First-principles data

formula & space group & case & functional & remark & density of states within about 0.2 eV of the Fermi level [states/eV per atom] \\
\hline
Zn$_2$Al$_7$ & P$\bar{3}$1m & (10$\bar{1}$0) facet, 4.2 Å thick film & DFT (PBEsol) & - & 0.450 \\
Ti$_3$NiS$_6$ & R$\bar{3}$ & - & vdW-DF2 & - & 0.384 \\
CaAg3Ga3 & P21/m & (010) surface, 8.7 Å film & hybrid DFT (HSE06) & doubtful & 0.346 \\
LaRhSn$_2$ & Cmcm & (001) facet, 9.2 Å thick film & r2SCAN+SOC & - & 0.659 \\
TiTa$_2$NbC$_4$ & P4/mmm & (110) facet, 8.8 Å thick film & r2SCAN+SOC & - & 0.270 \\
CaIrSn & P4/nmm & - & TASK & - & 0.416 \\
WRu$_2$ & I4$_1$/amd & (001) facet, 17.6 Å thick film & WC & - & 0.851 \\
CaScB$_4$ & P6/mmm & - & DFT (r2SCAN) & - & 0.194 \\